Calculated properties

Compound & Space group & System & lab value & Method & Remark & Result \\
\hline
Ta4AlB10 & P6/mmm & Ti_Ta (site 1 of 2), 25% Ti doping & - & r²SCAN-L & - & DOS near EF (about ±0.4 eV) 0.220 states/eV per atom \\
Y2HfIrSi2 & P-4m2 & - & - & SOGGA & - & DOS near EF (about ±0.4 eV) 0.762 states/eV per atom \\
Ti4ZnInO2 & P-6m2 & neutral Zn-on-Ti antisite (site 2 of 2), 32-atom cell, from the pure elements & - & SevenNet-l3i5 (machine-learned potential) & - & E_form 0.78 eV \\
V2AlN & P63/mmc & (11-20) slab, 5.7 Å thick layer & - & DFT (r2SCAN) & - & theoretical VBM–CBM gap 0.00 eV \\
InCrS3 & Cmc21 & sheet, 2 layers & - & r²SCAN+rVV10 & - & cleavage energy Ecl 0.36 J m⁻² \\
Cu11Sb3 & Pm & neutral Cu_Sb (site 1 of 3), simulation box of 28 atoms & - & DFT (LDA) & - & DOS near EF (about ±0.4 eV) 0.277 states/eV per atom \\
MnGaGe & I4/mmm & (001) slab, 5.7 Å thick layer & - & rVV10+SOC & - & E_vac − EF 4.84 eV \\
TaWV2S8 & P-6m2 & neutral H_i, simulation box of 36 atoms & - & HSE06+D3(BJ) & doubtful: the cells may be in different spin or electronic states, so their differences needn't come from the stated change & DOS near EF (about ±0.4 eV) 0.126 states/eV per atom; spin polarization around the Fermi energy 24.73 %; total spin magnetic moment of the cell 9.602 μB; maximum atom-resolved spin moment 1.385 μB \\
Ba2P7I & P21/m & neutral Va_P (site 5 of 5), 40-atom supercell, elemental reference states & - & r²SCAN+D4 & doubtful: it includes the strain energy of another functional's geometry & E_form 2.24 eV \\
Li2TiN2 & P-3m1 & (11-20) surface, 7.6 Å film & - & hybrid DFT (HSE06) & - & theoretical smallest valence-to-conduction band gap at the same k-point 2.107 eV \\
Pt3Cu4 & R3 & neutral B_i, simulation box of 28 atoms & - & DFT (LDA) & - & DOS near EF (about ±0.4 eV) 0.531 states/eV per atom \\
Co3Ru3Ni2Cu6 & Amm2 & - & - & N12 & - & DOS near EF (about ±0.4 eV) 1.044 states/eV per atom; spin polarization around the Fermi energy -5.48 %; maximum atom-resolved spin moment 1.341 μB \\
SrCaHf2O6 & Imm2 & In_Hf, 1 of 6 replaced & - & AK13 & - & total spin magnetic moment of the cell 1 μB; maximum atom-resolved spin moment 0.140 μB \\
HgBiAs & P3m1 & (11-20) slab, 10.2 Å thick layer & - & r²SCAN+SOC & - & conduction band minimum below the vacuum level 3.97 eV \\
AlVO4 & Pnc2 & Br_O (next to 2 Al and 1 V), 1 of 16 replaced & - & r²SCAN+D3(BJ)-ATM & doubtful: it includes the strain energy of another functional's geometry & substitution energy E_sub 4.49 eV \\
C40 VSi2 & - & - & a = 4.572, c = 6.373 Å (C40), density = 4.71 g/cm³ (C40, calculated from X-ray cell) & DFT (r2SCAN) & - & a-axis lattice constant 4.534 angstrom; c-axis lattice parameter 6.322 angstrom; density 4.741 g/cm3; average distance from each atom to its closest neighbor 2.472 angstrom; average distance d_avg from Si to the 10 nearest atoms 2.561 angstrom \\